First-principles data

Ta₂AlC MAX phase was studied in WC, where its density of states within about 0.4 eV of the Fermi level equals 0.323 states/eV per atom.
Within DFT (PBEsol), IrBiSb (P21/c) (remark: without LO-TO splitting) is found to have a top optical phonon of 229 cm⁻¹.